First-principles data

At the r2SCAN+U level, pyroxene NaMnGe2O6 shows a conduction-band effective mass of 1.90 m₀.

According to r²SCAN, Rb2K3IO6 (space group C2/m) has a conduction-band effective mass of 0.51 m₀.

At the r2SCAN+rVV10 level, SbPoBr (space group P3m1) shows a conduction-band effective mass of 0.12 m₀.

At the r2SCAN+rVV10 level, C6H4Ag2N4 (space group P21/c) shows a conduction-band effective mass of 1.70 m₀.

At the r2SCAN+rVV10 level, KAuCl4 (space group P21/c) shows a conduction-band effective mass of 1.10 m₀.

According to r²SCAN, NaZrO(PO4) (space group C2/c) has a conduction-band effective mass of 1.90 m₀.

According to r2SCAN+rVV10, C12H12N4O8P2Zn2 (space group P21/c) has a conduction-band effective mass of 10.00 m₀.

According to r2SCAN+U, BiMnO4 (space group I41/a) has a conduction-band effective mass of 2.50 m₀.

According to r2SCAN+rVV10, Na3TmBr6 (space group C2) has a conduction-band effective mass of 1.60 m₀.

According to r2SCAN+rVV10, BaSrMgP2 (space group Cmc21) has a conduction-band effective mass of 0.40 m₀.

According to r2SCAN+rVV10, C10H9NO2Se (space group P-1) has a conduction-band effective mass of 10.00 m₀.

At the r²SCAN level, low cordierite Mg2Al4Si5O18 shows a conduction-band effective mass of 0.51 m₀.